Computed values

We ran r2SCAN+rVV10 on a Cl atom (bonded to Al of the surface) of the adsorbed product of the step SiCl3* → SiCl2* + Cl* (earlier: Si2Cl6 dissociates at its bond to SiCl3; SiCl3 = trichlorosilyl) on pristine α-Al$_{2}$O$_{3}$(0001) (at a coverage of 0.73/nm²) (remark: the product may have lower forms) and found that its bond length Cl-Al (to the surface) is 2.13 Å and its height above the adsorbate-free surface's top heavy atom is 2.7 Å.